Computed values

According to r²SCAN+U, SrCuO2 in Cmcm has a compression modulus of 101 GPa.
According to r2SCAN, cubic SrHfO3 in Pm-3m has a compression modulus of 175 GPa.
According to r2SCAN, monoclinic ordered Hf0.5Zr0.5O2 in P2_1 has a compression modulus of 197 GPa.
At the r²SCAN+rVV10 level, monoclinic NdCu2Sn2 in C2/m shows a compression modulus of 92 GPa.
At the r2SCAN level, rhombohedral CaNiF6 in R-3 shows a compression modulus of 28 GPa.
At the r²SCAN+rVV10 level, monoclinic Sc6Se2S3 in C2/m shows a compression modulus of 89 GPa.
According to r2SCAN, monoclinic Ca2Ge3O8 in C2/m has a compression modulus of 148 GPa.
At the r2SCAN level, tetragonal Mg2Ir in I4/mmm shows a compression modulus of 84 GPa.
According to r2SCAN, Pd7Al3 in C2/m has a compression modulus of 175 GPa.
According to r2SCAN, monoclinic CaMg2F6 in C2/m has a compression modulus of 72 GPa.
According to r2SCAN, Sr3Lu4O9 in R32 has a compression modulus of 126 GPa.
At the r2SCAN level, Li4MnNbW2O12 in P1 shows a compression modulus of 122 GPa.
At the r2SCAN level, RuNb15N16 in Fmm2 shows a compression modulus of 326 GPa.
According to r²SCAN+rVV10, MgGeP2 in I-42d has a compression modulus of 73 GPa.
According to r²SCAN+rVV10, PbAc2I2 in R-3m has a compression modulus of 20 GPa.
At the r2SCAN level, NbRhGe in Pnma shows a compression modulus of 221 GPa.